DFT results

compound & symmetry & theory & remark & B0 [GPa] & measured \\
\hline
orthorhombic RuNi₄ & Immm, orthorhombic & SevenNet-0 (machine-learned potential) & - & 242 & - \\
orthorhombic CaY₂O₄ & Cmcm, orthorhombic & PBEsol & - & 129 & - \\
monoclinic Cd₆SSe₄Te & C2, monoclinic & PBEsol & - & 51 & - \\
orthorhombic Sc₄Sb₃S & Cmmm, orthorhombic & r2SCAN & - & 75 & - \\
tetragonal TiNi₂Si₂ & I4/mmm, tetragonal & PBEsol & - & 181 & - \\
tetragonal Ta₃MoW₂Al₂ & I4mm, tetragonal & MACE-MPA-0 (machine-learned potential) & - & 203 & - \\
monoclinic Ti₂Ru₅Al₃ & P2/m, monoclinic & PBEsol & - & 226 & - \\
tetragonal PtPd₄Au₄ & I4/mmm, tetragonal & PET-OMAD-S (machine-learned potential) & - & 190 & - \\
YAgOSe & R-3m & SevenNet-l3i5 (machine-learned potential) & - & 83 & - \\
Ba2AgCuO4 & P4/mmm & PBEsol & - & 104 & - \\
orthorhombic Co₇Cu₃ & Amm2, orthorhombic & EAM (force field) & - & 160 & - \\
orthorhombic Ba₂Cu₂S₃O & Fmmm, orthorhombic & PBEsol & - & 65 & - \\
TaWCr2 & P4/mmm & HSE06 & - & 274 & - \\
orthorhombic Cu₂InSn & Pmmn, orthorhombic & PBEsol & - & 92 & - \\
HfCoPt2 & P4/mmm & PET-OMat-S (machine-learned potential) & - & 220 & - \\
tetragonal Cd₄MnS₄Se & I4̄, tetragonal & MACE-MPA-0 (machine-learned potential) & - & 50 & - \\
AuSnInSe3 & Cmcm & PBEsol & - & 41 & - \\
orthorhombic Ti₃MoCo₂ & Cmmm, orthorhombic & EAM (force field) & - & 133 & - \\
monoclinic GaSi₂GeC₃N & Pm, monoclinic & HSE06 & - & 216 & - \\
orthorhombic ordered InSe₀.₅S₀.₅ & Pmn2₁, orthorhombic & rVV10 & - & 29 & - \\
Cs2CuAuCl2Br4 & I4/mmm & PBEsol & - & 16 & - \\
Ca2Co5Ge4 & C2/m & PET-OMat-S (machine-learned potential) & - & 85 & - \\
hexagonal Ba₂PbBr₃I₃ & P6̄2m, hexagonal & AM05 & - & 30 & - \\
Rh2NiPtGe2 & P-4m2 & HSE06 & - & 198 & - \\
tetragonal KFeAs & P4/nmm, tetragonal & PBEsol & - & 15 & - \\
hexagonal Nb₄GaC₂P & P6̄m2, hexagonal & PET-OMAD-S (machine-learned potential) & - & 185 & - \\
Ba6NO3F2 & C2/m & SevenNet-0 (machine-learned potential) & - & 51 & - \\
Co5Ni4Cu2Ag & Cm & MACE-MPA-0 (machine-learned potential) & - & 168 & - \\
monoclinic ordered Ta₀.₅Nb₀.₅V₅ & C2/m, monoclinic & PET-OMAD-S (machine-learned potential) & - & 164 & - \\
2H-WS2 & P63/mmc & r2SCAN+rVV10 & - & 60 & bulk modulus = 61 GPa \\
orthorhombic ordered CuIn₁.₅Ga₀.₅Te₄ & F222, orthorhombic & MACE-MPA-0 (machine-learned potential) & doubtful: it relaxed to a cell whose proportions differ from the given one's by over 8% & 26 & - \\
orthorhombic NbRhAs₂ & Pnma, orthorhombic & PBEsol & - & 180 & - \\